{"compound": "tetragonal LaRhGa6", "space_group": "P4/mmm", "system": "V_{Rh}^0, 32-site supercell", "method": "r²SCAN+SOC", "average DOS within approximately ±0.4 eV of the Fermi level [states/eV per atom]": 0.320}
{"compound": "orthorhombic Ti2NbVO8", "space_group": "Immm", "method": "vdW-DF2", "max. atomic spin moment ms [Bohr magnetons]": 1.601}
{"compound": "monoclinic In2Ga5PAs6", "space_group": "Cm", "system": "Ge_{As} (site 1 of 6), substituted fraction x = 1/18", "method": "optPBE-vdW", "remark": "doubtful: it includes the strain energy of another functional's geometry", "substitution energy [eV]": 0.97}
{"compound": "tetragonal Ba8Bi5Se", "space_group": "I-4", "system": "Ba_{i}^0, 28-site supercell", "method": "hybrid DFT (HSE06)", "average DOS within approximately ±0.4 eV of the Fermi level [states/eV per atom]": 0.007}
{"compound": "tetragonal MgZn2Se3(100) surface", "space_group": "I-4m2", "system": "film thickness 8.1 Å", "method": "DFT (PBEsol)", "surface energy per unit area [J m-2]": 0.43}
{"compound": "monoclinic CsSnFBr2(010) surface", "space_group": "P21/m", "system": "film thickness 13.1 Å", "method": "DFT (PBEsol)", "remark": "doubtful: the cells may differ in a second way, such as a distortion that only some of them made, so their differences needn't come from the stated change", "calculated smallest direct gap [eV]": 2.769}
{"compound": "tetragonal Ir2Zn2B", "space_group": "P4/mbm", "system": "V_{Ir}^0, 40-site supercell", "method": "HISS", "average DOS within approximately ±0.4 eV of the Fermi level [states/eV per atom]": 0.233}
{"compound": "trigonal La2Pd4InAl(10-10) surface", "space_group": "P-3m1", "system": "film thickness 3.9 Å", "method": "MS1", "average DOS within approximately ±0.2 eV of the Fermi level [states/eV per atom]": 0.701}
{"compound": "orthorhombic Mg2GaSbN4", "space_group": "Pmc21", "method": "GLLB-SC", "remark": "doubtful", "directional harmonic mean hole mass ⟨1/mh*⟩⁻¹ [m_e]": 1.798}
{"compound": "La3RhAg2In3", "space_group": "P31m", "system": "neutral Ag vacancy, 27-atom cell", "method": "PBEsol+DMFT", "largest long-lived d-shell local moment in the paramagnetic state [Bohr magnetons]": 0.058, "instantaneous d-shell moment (maximum over sites) [Bohr magnetons]": 1.191}
{"compound": "orthorhombic In5Ge(100) surface", "space_group": "Cmmm", "system": "film thickness 10.6 Å", "method": "hybrid DFT (HSE06)", "WF [eV]": 3.84}
{"compound": "MgRuCoGe", "space_group": "F-43m", "system": "neutral Ge-on-Ru antisite, 32-atom cell, from the pure elements", "method": "PET-OMat-S (machine-learned potential)", "defect formation enthalpy ΔHf [eV]": 1.25}
{"compound": "orthorhombic Co7Ni", "space_group": "Immm", "method": "DFT (PBEsol)", "volume [Å³/atom]": 10.4}
{"compound": "orthorhombic Ag7Cu", "space_group": "Cmmm", "system": "V_{Cu}^0, Ag-rich limit, 32-atom supercell", "method": "r²SCAN+D3(BJ)-ATM", "defect formation enthalpy ΔHf [eV]": 0.88}
{"compound": "trigonal Ta3Nb4C3N4", "space_group": "P3m1", "system": "S_{N} (site 3 of 4), x_S = 25%", "method": "LAK", "average DOS within approximately ±0.4 eV of the Fermi level [states/eV per atom]": 0.389}
{"compound": "tetragonal NiCu3", "space_group": "I4/mmm", "system": "Cu_{Ni}^0, Cu-rich limit, 32-atom supercell", "method": "vdW-DF2", "remark": "doubtful: it includes the strain energy of another functional's geometry", "defect formation enthalpy ΔHf [eV]": 0.52}
{"compound": "orthorhombic InAl4P2As3(100) surface", "space_group": "Imm2", "system": "film thickness 4.0 Å", "method": "TASK", "valence band maximum below the vacuum level [eV]": 5.43}
{"compound": "cubic CuBC4N4", "space_group": "P-43m", "system": "Ti_{Cu}, substituted fraction x = 1/4", "method": "OFR2", "M_tot per cell [Bohr magnetons]": 3, "max. atomic spin moment ms [Bohr magnetons]": 1.448}
{"compound": "Ta2CuAl5", "space_group": "P4/mmm", "system": "neutral Cu-on-Ta antisite (next to 8 Al and 4 Cu), 32-atom cell", "method": "WC", "average DOS within approximately ±0.4 eV of the Fermi level [states/eV per atom]": 0.410}
{"compound": "tetragonal TiTa2W3", "space_group": "P4/mmm", "system": "Hf_{Ta}, substituted fraction x = 1/8", "method": "PET-OMAD-S (machine-learned potential)", "substitution energy [eV]": 0.59}
{"compound": "tetragonal Y2ScGa9", "space_group": "P4/mmm", "system": "V_{Ga}^0 (site 3 of 4), 48-site supercell", "method": "DFT (PBEsol)", "average DOS within approximately ±0.4 eV of the Fermi level [states/eV per atom]": 0.376}
{"compound": "tetragonal Fe4Pt5", "space_group": "I4/mmm", "system": "V_{Fe}^0, 27-site supercell", "method": "DFT (PBEsol)", "average DOS within approximately ±0.4 eV of the Fermi level [states/eV per atom]": 0.933, "electron spin polarization in an energy window around EF [%]": -37.94, "M_tot per cell [Bohr magnetons]": 36.52, "max. atomic spin moment ms [Bohr magnetons]": 3.031}
{"compound": "tetragonal ScCuGa2", "space_group": "P4/mmm", "system": "W_{Sc}, substituted fraction x = 1/8", "method": "r²SCAN+SOC", "remark": "doubtful: it includes the strain energy of another functional's geometry", "substitution energy [eV]": 1.82}
{"compound": "spinel GeCu2O4", "space_group": "I41/amd", "system": "Ir substituting for Cu, 1 in 8", "method": "SOGGA", "remark": "doubtful: it includes the strain energy of another functional's geometry", "substitution energy [eV]": 2.27}